| formula | space group | method | result |
|---|---|---|---|
| BiInTe3 | P21/m | r2SCAN + spin-orbit coupling | valence-band spin splitting 0.00 meV; valence-band spin-splitting coefficient α 0.00 eV Å; conduction band spin-splitting energy 0.00 meV; coefficient α of the linear-in-k spin splitting in the conduction band 0.00 eV Å |
| In3CrS6 | R3 | r²SCAN | B/G ratio 2.55; speed of longitudinal sound waves 5.31 km/s; shear wave velocity 2.70 km/s; average sound velocity 3.02 km/s; θ_D 327 K; lower limit of lattice thermal conductivity 0.79 W/m·K |